Simulation summary

an isolated slab with 6 metal-atom layers built from bulk ferroelectric Pca21 HfO$_2$ in the (001) orientation (polar along c, 1 N_O (positive face) and 1 F_O (negative face) per 26 Å² surface cell) was studied in r2SCAN+rVV10 (remark: not checked against measurements), where its mean bond length in cation layer 1 (counted from the polarization's positive face) equals 2.043 Å, its mean bond length in cation layer 2 (counted from the polarization's positive face) equals 2.128 Å, its mean bond length in cation layer 3 (counted from the polarization's positive face) equals 2.132 Å, its mean bond length in cation layer 4 (counted from the polarization's positive face) equals 2.132 Å, its mean bond length in cation layer 5 (counted from the polarization's positive face) equals 2.133 Å and its mean bond length in cation layer 6 (counted from the polarization's positive face) equals 2.086 Å. a t-Hf$_{0.5}$Zr$_{0.5}$O$_2$ (110) slab in vacuum (P42/nmc, 2 cation layers) (indexed with a = 3.6 Å, b = 3.6 Å, c = 5.2 Å, alternating Hf/Zr planes, unpassivated, symmetry imposed) was studied in r2SCAN+rVV10 (remark: not checked against measurements; keeps its phase only while its symmetry is held), where its mean bond length in cation layer 1 (counted from the surface, mean of both faces) equals 2.096 Å. Within r2SCAN+rVV10, a t-ZrO$_2$ (100) slab in vacuum (P42/nmc, 8 cation layers) (orientation given for a 3.6 × 3.6 × 5.2 Å bulk cell, each surface with 3 NH in place of 3 O per 37 Å²) (remark: not checked against measurements; it may have no barrier to the lower form; sensitive to the arrangement of H; only metastable) is found to have a mean bond length in cation layer 1 (counted from the face with the higher vacuum level) of 2.156 Å, a mean bond length in cation layer 2 (counted from the face with the higher vacuum level) of 2.160 Å, a mean bond length in cation layer 3 (counted from the face with the higher vacuum level) of 2.188 Å, a mean bond length in cation layer 4 (counted from the face with the higher vacuum level) of 2.175 Å, a mean bond length in cation layer 5 (counted from the face with the higher vacuum level) of 2.167 Å and a mean bond length in cation layer 6 (counted from the face with the higher vacuum level) of 2.195 Å.